DFT results

β-Si3N4(0001) functionalized with 6.0 NH2 and 6.0 NH per square nanometer, reaction N-Si(SiCl3)(NH2)2* + NH3 → N-Si(NH2)3* + SiHCl3 (co-reactant's ligand exchange; following N-H* + Si2Cl6 → N-Si(SiCl3)Cl2* + HCl and then N-Si(SiCl3)Cl2* + NH3 → N-Si(SiCl3)Cl(NH2)* + HCl and then N-Si(SiCl3)Cl(NH2)* + NH3 → N-Si(SiCl3)(NH2)2* + HCl; the grafted Si is bonded to one NH of the surface; SiCl3 = trichlorosilyl), 1.50 nm² cell; r2SCAN+rVV10 (remark: not checked against measurements); ΔE_ads of the pre-reaction complex (negative when bound) -0.43 eV; E(separated products) − E(separated reactants) -0.35 eV; reaction energy from isolated reactants to adsorbed products (before desorption) -0.97 eV; desorption energy of the gas-phase product 0.62 eV
near-interface Si vacancy bearing 3 H atoms in the Si3N4/Si(001) stack, 3.8 Å into the Si from interface 1; HSE06 hybrid DFT (remark: one site in one model; the defect moves or rebonds away from this site; includes a wider rearrangement of the stack; the carrier is trapped on other atoms nearby; not checked against measurements); passivation energy relative to H2 molecules (negative if exothermic) with the Fermi level at Si midgap -1.90 eV
elementary step SiFN(CH3)2(ad) → N(CH3)2(ad) + SiF(ad) on HfSi(210) terminated by Si atoms (axis order b < c < a); r2SCAN+rVV10//rev-vdW-DF2 (remark: not checked against measurements); ΔrE for separately adsorbed species 1.02 eV
lone Zr adatom on stepped Ru(0001) at the B step (triangular microfacet); transition-state theory on RPBE with PBEsol's prefactor (remark: the same calculation in r2SCAN+rVV10 missed its lab check on barriers; the prefactor is assumed, and may be tenfold off); push-out rate per path for descending the step at 25 °C 43 s⁻¹; push-out rate per path for descending the step at 100 °C 6400 s⁻¹; push-out rate per path for descending the step at 250 °C 1.9e+06 s⁻¹; push-out rate per path for descending the step at 400 °C 4.6e+07 s⁻¹
hydrogenated amorphous silicon, with 10% H (modelled as H12Si108), reaction Si-Si + H2S → Si-SH + H-Si of one molecule with one Si-Si bond, at one 2.39 Å bond picked for a low transition state, with the attacked Si bonded to 4 Si, and the leaving Si to 4 Si at angles of 94°, 120° and 124° to the bond; PBE0-D3(BJ) on r2SCAN+rVV10 geometries (remark: barely checked against measurements; a learned potential made the glass; other bonds change too; some cells of the glass have a lower form; probably about 0.2 eV too low, to judge by coupled cluster on molecules); ETS (vs. free gas + empty glass) 0.66 eV
Rh [Fm-3m], tungsten atoms randomly occupying rhodium lattice sites, 12.0 per 100 lattice sites; GGA-PBEsol; crystal density 13.7 g/cm^3; relative volume difference from the pristine crystal with the same number of sites (uncertain by 0.5 percentage points or more) 1.7 %
monoclinic HfO2, W-vacancy pair (W(Hf)–Vac(Hf)), charge -1, spin 1/2, about C1 symmetry, nucleus: W with 7 O at 1.75 to 2.30 Å, part of the defect, 3.67 Å from the atom with the most spin; PBEsol on HSE06 geometries (remark: transition-metal guests' couplings missed their lab check; this charge is never the stable one; the PAW potential made test molecules' isotropic parts too large; the isotropic part lacks core polarization); tungsten-183 isotropic HFCC -1.02 MHz
SiO2 on the polar planes of SiC (4H polytype), O atom (bonded to 2 Si at 1.60 to 1.76 Å with an angle of 116°; 2.9 Å from the defect's centre; 0.4 Å into the amorphous SiO2 from the interface at the C face (000-1) of 4H-SiC) at a Si vacancy (charge -1; spin moment 1 μB; 1.4 Å into the 4H-SiC from the interface at the C face (000-1) of 4H-SiC) in a stack; HSE06 ΔSCF (remark: atoms' shifts narrowly missed their lab check; one small model of the interface; the mean of any spin-split line; atoms move off their sites); O 1s BE shift vs. the same atom without the defect -1.92 eV
second transition state in the aqueous cleavage of the Ge-Ge bond of Ge(GeH3)(OH)2-GeH3 (a cluster model of germanium) by F⁻, no further explicit waters, etchant at 1 mol/L, associative path; at this point: Ge-Ge breaks; B3LYP-D4/C-PCM; Ge–Ge(leaving group) distance 3.507 Å; imaginary frequency (absolute value) 58 cm-1
non-crystalline In–Ga–Zn oxide with [In]:[Ga]:[Zn] = 2:1:2, O atom (bonded to 2 Ga and 1 Zn; 2.79 Å from the defect) at an O vacancy with one H 3.2 Å away (charge -1; as H on metal; the missing O was bonded to 1 In, 1 Ga and 2 Zn; the metals nearest to the vacant site are Ga at 1.5 Å, In at 1.9 Å, Zn at 2.2 Å, In at 3.0 Å and In at 3.6 Å); r2SCAN meta-GGA (remark: such values missed their lab check; a learned potential made the glass; metals trap two of the electrons, and in HSE06 such forms are almost never as stable as charge +1); C_Q (e²qQ/h) of ¹⁷O 4.99 MHz; quadrupolar asymmetry 0.45
Ru/Si-terminated CsCl-type RuSi(110) precovered with 12.3 O per nm², with CO adsorbed, 0.97 nm² cell; rev-vdW-DF2 (remark: the surface itself rearranges; the layer rearranges into a lower form than its reference; the search may have missed a lower arrangement of the layer; may include a further rebuilding of the surface); net atoms-in-molecules (AIM) charge of the adsorbate -0.21 e; change in surface work function after adsorption 0.28 eV; highest adsorbate normal-mode frequency (harmonic approximation) 1979 cm-1
a-Al2O3 on a-InGaZn4O7, O atom (bonded to 3 In at 2.07 to 2.15 Å; 2.4 Å from the defect's centre; 2.6 Å into the amorphous InGaZn4O7 from the interface) at an O vacancy (charge 0; 1.4 Å into the amorphous InGaZn4O7 from the interface) in a stack; HSE06 ΔSCF (remark: atoms' shifts narrowly missed their lab check; one small model of the interface); ΔEB(O 1s) referenced to the average line position inside the a-InGaZn4O7 layer without the defect -0.41 eV
amorphous SiO2 surface at a coverage of 4.1 OH per nm², Si atom (in C2H5OSi; bonded to O, and to 3 O of the surface) of the adsorbed product of the step O-H* + (O)2Si(OEt)2* → (O)3Si(OEt)* + EtOH (earlier: Si(OEt)4 binds at O-H and loses OEt as EtOH, then the grafted group loses OEt as EtOH to another O-H), coverage 0.69 per nm²; PBEsol ΔSCF on r2SCAN+rVV10 geometries (remark: not checked against measurements; one small patch, and a learned potential made the glass; the surface is metastable, as it has a lower form; the product may have lower forms); core-level Si 2p3/2 binding-energy shift (relative to Si bonded to 4 O in gaseous Si(OEt)4) 1.18 eV
second intermediate in the aqueous cleavage of the Ge-N bond of GeF3-NH2 (a cluster model of the oxidised surface of a nitride of Ge) by H3PO4, 3 further explicit waters, etchant at 1 mol/L, associative path; at this point: adduct; ωB97M-V/SMD//B3LYP-D4; Wiberg bond index of the Ge–N bond to the leaving group 0.53; IAO net charge q(Ge) of the central atom 1.81 e; IAO atomic charge on the departing N atom -0.74 e
first intermediate along the reaction coordinate for breaking the Si-N bond of Si(NH2)(OH)2-NH2 (a cluster representing silicon nitride) with H2F3⁻ in aqueous medium, 3 further explicit waters, etchant at 1 mol/L, associative path; at this point: adduct; ωB97M-V/SMD//B3LYP-D4; Wiberg bond index of the Si–N bond to the leaving group 0.82; IAO net charge q(Si) of the central atom 1.84 e; IAO atomic charge on the departing N atom -1.05 e; WBI(Si–F, new bond) 0.47
As_Ga defect near the Al2O3/In0.5Ga0.5As(001) interface with cation termination, 0.6 Å into the In0.5Ga0.5As from interface 1, the upper cation-terminated (001) face of In0.5Ga0.5As against Al2O3; HISS (remark: one site in one model; the same calculation in HSE06 missed its lab check); energy of the +2/0 transition level relative to the valence-band edge of In0.5Ga0.5As 0.58 eV
decomposition of adsorbed SiCl2(CH3)2 to adsorbed SiCl2CH3 and adsorbed CH3 on the Ni(111) surface; r2SCAN+rVV10//rev-vdW-DF2 (remark: the same calculation in rev-vdW-DF2 missed its lab check; only an estimate, as no saddle converged; further bonds break past the saddle); reaction barrier measured from the adsorbed reactant 0.22 eV; saddle-point energy with respect to the gaseous reactant -0.44 eV
RhAl [Pm-3m], substitutional Au on the Al site (Au(Al)); RPBE on r2SCAN geometries (remark: not checked against measurements); dissolution energy of Au with elemental bulk Au and Al as reference states 2.26 eV
alpha-Al2O3, F-N pair (F(O)–N(O)), charge +1, spin 1/2, about C1 symmetry; r2SCAN on HSE06 geometries; total aluminum spin population 0.03 electrons; total fluorine spin population 0.00 electrons; total nitrogen spin population 0.80 electrons; total oxygen spin population 0.18 electrons
rhombohedral LaAlO3, Hf-Sr pair (Hf(Al)–Sr(La)), in its lowest form at each charge; DD-r2SCAN (remark: rough, as the host's stress is far from linear; not checked against measurements); linear pressure coefficient of ε(+1/0) − E_VBM -7 meV/GPa; pressure derivative of the (+1/0) level depth below the conduction-band minimum -1 meV/GPa
diamond cubic Si, Au-Fe pair (Au(Si)–Fe(i)), charge -1, spin 2, about Cs symmetry, nucleus: Au with 4 Si at 2.32 to 2.44 Å and 1 Fe at 2.53 Å, part of the defect, 2.53 Å from the atom with the most spin; PBEsol on HSE06 geometries (remark: transition-metal guests' couplings missed their lab check; the ground state is unsure; another electronic state than HSE06's; not a gapped ground state in this method); isotropic hyperfine parameter a for ¹⁹⁷Au 7.10 MHz; dipolar part T of the ¹⁹⁷Au hyperfine coupling (A∥ = a_iso + 2T) 0.96 MHz
surface reaction H2O_ads → OH_ads + H_ads on Mo(321) with 3.0 × 10¹⁴ cm⁻² of preadsorbed (CH3)3CN, 1.67 nm² cell; harmonic transition-state theory on r2SCAN+rVV10//rev-vdW-DF2 (remark: the same calculation in rev-vdW-DF2 missed its lab check on clean surfaces' barriers; the layer rearranges into a lower form than its reference; the layer has a lower arrangement that the search missed; counts from the reactant's rearranged layer; the top may be too high, as its layer is in a higher form than the reactant's; the search may have missed a lower arrangement of the layer); log10 of the forward rate coefficient in s⁻¹ at 200 °C 10.8; log10 of the forward rate coefficient in s⁻¹ at 300 °C 11.1; log10 of the forward rate coefficient in s⁻¹ at 400 °C 11.3
substitutional Rh at a site 3.7 Å below the Cu(110) surface; BEEF-vdW on rescaled rev-vdW-DF2 geometries (remark: the same calculation in rev-vdW-DF2 missed its lab check on pure metals); substitutional energy of Rh at the Cu site (μ_Rh and μ_Cu from the pure solids) -0.12 eV
aqueous oxidation of the Si-P bond of SiH2(OH)-PH2 (a cluster model of phosphorus-doped silicon) by H2O2 with F⁻, 3 further explicit waters, etchant at 1 mol/L, its parts already together, multistep oxidation; PBE0-D3(BJ)/SMD//B3LYP-D4 (remark: this method missed its lab check); free energy of activation ΔG_act (25 °C, max. rise from reactants or any prior minimum) 63.1 kJ mol⁻¹; log10 of the pseudo-first-order Eyring rate constant per bond in s⁻¹ at 25 °C and 1 mol/L preassociated etchant 1.7
ligand redistribution Rh(CH2CHCH2)3(g) + GeH4(g) → RhH(CH2CHCH2)2(g) + GeH3CH2CHCH2(g); PW6B95-D3(BJ)//ωB97X-D3(BJ) (remark: not checked against measurements); ΔrH(298 K) 38.3 kJ mol⁻¹
clean rhenium (0001) surface, ordered monolayer of the amine C4H11N (R-NH2 → RNH2*, R = butyl), 4.36 molecules per nm², 2 per cell; rev-vdW-DF2; number of gauche defects in the tails 0 per cell; average number of bonds formed with the substrate 1 per molecule; bond length ⟨r(N_mol–Re_surf)⟩ 2.30 Å
CH3C(CH2)CH3(a) → CH3C(CH)CH3(a) + H(a) on RuAl(110)-Al/Ru; harmonic transition-state theory on RPBE//rev-vdW-DF2; log10 of the forward rate coefficient in s⁻¹ at 200 °C 10.5; log10 of the forward rate coefficient in s⁻¹ at 300 °C 11.0; log10 of the forward rate coefficient in s⁻¹ at 400 °C 11.3; common logarithm of the rate constant of the back reaction in s⁻¹ per site, at 300 °C and unit coverages 9.3; base-10 logarithm of the reactive sticking coefficient at 300 °C -5.1
initially bare α-MoO3(010), after replacing 1.5 O per nm² by 2 Cl each, reaction O(surface) + 2 HCl(g) → 2 Cl(surface) + H2O(g), 1.29 nm² cell; RPBE//r2SCAN+rVV10 (remark: not checked against measurements; a rebuilt layer, which a real surface needn't reach; the slab may be too thin); average reaction energy from zero to this coverage 0.87 eV; coverage-averaged reaction energy, 0.8 nm⁻² → this coverage 0.67 eV
Si2CN4 [Aea2], Zr on C's site; r2SCAN meta-GGA (remark: this charge state isn't settled); nearest-neighbour distance dNN of Zr (neighbour: N), charge -1 1.90 Å; Zr displacement from the ideal lattice site, charge state -1 1.42 Å; nearest-neighbour distance dNN of Zr (neighbour: N), charge -2 1.91 Å; Zr displacement from the ideal lattice site, charge state -2 1.83 Å; nearest-neighbour distance dNN of Zr (neighbour: N), charge -4 1.92 Å; Zr displacement from the ideal lattice site, charge state -4 1.54 Å
gas-phase ion-pair formation e⁻ + Sc(NH2)(OEt)2 → Sc(OEt)2⁺ + NH2⁻ + e⁻; B2GP-PLYP-D3(BJ)//ωB97X-D3(BJ) (remark: not checked against measurements); thermochemical reaction threshold ΔE(0 K) 9.19 eV
amorphous Ga-Zn oxide (Ga:Zn = 2:1), O atom (bonded to 3 Ga; 3.11 Å from the defect) at an O vacancy (charge 0; the missing O was bonded to 2 Ga and 2 Zn; nearest metals Zn at 2.1 Å, Ga at 2.2 Å, Ga at 2.2 Å, Zn at 2.3 Å and Ga at 3.5 Å); r2SCAN meta-GGA (remark: not checked against measurements; a learned potential made the glass; with the core hole its sign may differ); initial-state O 1s binding energy relative to the average for oxygen in the defect-free film -0.41 eV; initial-state ΔBE(O 1s) vs. the same atom without the defect 0.11 eV
OH-terminated amorphous InGaZnO4 (6.9 OH nm⁻²), band of the rock of CH3 bonded to Ga (2 modes per cell) at the reacting site after the step O-GaMe2* + H2O → O-GaMe(OH)* + CH4 (earlier: GaMe3 binds at O-H and loses Me as CH4), 1.2 nm² cell; r2SCAN+rVV10 (remark: such values missed their lab check in r2SCAN+rVV10; one small patch, and a learned potential made the glass; the product may have lower forms); intensity-weighted mean harmonic frequency 760 cm-1; vibrational wavenumber in the harmonic approximation with hydrogen exchanged for deuterium 583 cm-1